DFT results

Q: What does r2SCAN on r2SCAN+rVV10 geometries give for a C atom (bonded to O and 3 C; one of 4 alike) of intact adsorbed Hf(OtBu)4 on hydroxylated monoclinic HfO2(-111), with 2.3 terminal OH and 2.3 bridging OH per nm² (coverage 0.57 per nm²)?
A: The ground-state Bader charge of C is 0.49 e, the QTAIM charge of C in the presence of the core hole, including the hole's charge is -0.55 e, the adsorbate Bader electron gain in the core-hole state (overstates charge transfer) is 0.15 and the range of initial-state C 1s core-level shifts among like atoms (max − min) is 0.37 eV.

Task: estimate the DFT (r2SCAN) result for C on Al's site next to Zr on Al's site in α-Al2O3 (R-3c) (charge +2, atom: C with 3 O at 1.30 Å, part of the defect).
Answer: ground-state Bader charge of C 2.30 e

Task: estimate the r2SCAN on r2SCAN+rVV10 geometries result for a C atom (in C5H7O2; bonded to O and 2 C; one of 2 alike) of reacted acetylacetone (enol) (split into C5H7O2 (on Zr) and H (on O)) on OH-terminated m-ZrO2(001) (7.5 bridging OH nm⁻²) (surface concentration Γ = 0.93 nm⁻²) (remark: other products may be lower).
Answer: ground-state Bader charge of C 0.78 e, QTAIM charge of C in the presence of the core hole, including the hole's charge -0.33 e, adsorbate Bader electron gain in the core-hole state (overstates charge transfer) 0.15 and range of initial-state C 1s core-level shifts among like atoms (max − min) 0.10 eV

Task: estimate the r2SCAN on r2SCAN+rVV10 geometries result for a C atom (in C4H10GaO; bonded to 2 H, O and C) of the adsorbed product of the step O-GaEt2* + N2O → O-GaEt(OEt)* + N2 (earlier: GaEt3 binds at O-H and loses Et as C2H6) on hydroxylated β-Ga2O3(010), with 5.8 terminal OH and 5.8 bridging OH per nm² (coverage 0.73 per nm²) (remark: the product may have lower forms).
Answer: ground-state Bader charge of C 0.52 e, QTAIM charge of C in the presence of the core hole, including the hole's charge -0.60 e and adsorbate Bader electron gain in the core-hole state (overstates charge transfer) 0.16